{"formula": "α-quartz GeO2", "sg": "P3121", "case": "H–N defect pair (H_i–N_O), charge +1, spin 1/2, about C1 symmetry, nucleus: Ge with 3 O at 1.71 to 1.73 Å and 1 N at 1.91 Å, 1.91 Å from the atom with the most spin, mean of 2 alike", "xc": "HSE06 hybrid DFT", "quadrupole coupling eQVzz/h of ⁷³Ge [MHz]": -43.8, "field-gradient asymmetry η": 0.23, "net spin on the atom (in its Voronoi cell) [electrons]": -0.007, "net s spin on the atom (in its PAW sphere) [electrons]": -0.004, "net p spin on the atom (in its PAW sphere) [electrons]": -0.012, "net d spin on the atom (in its PAW sphere) [electrons]": 0.003}